Calculated properties

With DFT (r2SCAN), we obtain for interstitial nitrogen in an amorphous HfO2 stack between TaN(001) electrodes, enriched by 4.8 O per nm² (1.6 Å from the terminating plane of the electrode at interface 1, density per area 8.0×10¹³ cm⁻²) (remark: one site in one model) a ΔN_Bader of the electrode due to the defect (positive for electrons gained) of -1.40, a nearest-neighbour distance of the N atom (N–Ta) of 1.87 Å and a net atomic charge of N from Bader analysis of -1.47 e.